DFT results

Crystal	Space group	Theory	Result
VCu2Bi	Pmm2	r2SCAN+rVV10	mean atomic volume 17.0 Å^3/atom
(0001)-oriented Fe2Co4AlGe surface	R-3m	DFT-r2SCAN	specific surface energy 2.44 J m-2
TaCoSi2	Immm	DFT-r2SCAN	ρ_calc 9.57 g/cc; signed distance to the hull of all other phases (positive above) 42 meV/atom; cohesive energy (E_coh) 6.02 eV atom⁻¹; DOS(E_F) 0.55 per eV per atom
Mg2Fe2Se5	Pmmn	r2SCAN+rVV10	formation energy from the elements -0.80 eV atom⁻¹